DFT results

compound  space group  system  functional  remark  electron work function [eV]
Co3 Ru1  P-6m2  (11-20) slab, 6.4 Å thick film  hybrid DFT (HSE06)  doubtful  4.4
Co1 Cu2 Ni2  P-3m1  (10-10) slab, 8.6 Å thick film  vdW-DF-cx  -  4.3
Ni1 Pd1 Y4  C2/c  (0 0 1) slab, 10.2 Å thick film  r²SCAN+rVV10  -  3.1
AgSnBi  R-3m  (10-11) surface, 11.5 Å film  r²SCAN+SOC  -  4.4
Mo1 Ta7  I4/mmm  (1 0 0) slab, 11.5 Å thick film  r²SCAN+rVV10  -  4.9
MoNiAs  P-62m  (10-10) surface, 20.6 Å film  DFT (r2SCAN)  -  4.2
In1 Y2 Zn1  P4/mmm  (1 1 0) slab, 5.1 Å thick film  EV93  -  3.1
Co2 N2 Sr1  I4/mcm  (1 0 1) slab, 12.1 Å thick film  r²SCAN+rVV10  -  3.7